## potassium hexafluorophosphate (R-3, #148)
r2SCAN shifted to the HSE06 gap results
n(0): 1.38
high-frequency dielectric constant: 1.90
n at 589 nm: 1.38
Δn (long-wavelength limit): 0.007
refractive-index anisotropy at 589 nm: 0.007
Abbe number: 150

## SrMnInBr<sub>5</sub> (C2/c, #15)
r2SCAN+U+rVV10 results
effective electron mass at 4° to the [101] direction: 1.0 m₀
effective electron mass at 10° to the [10−1] direction: 2.1 m₀
m<sub>e</sub>*[010]: 5.2 m₀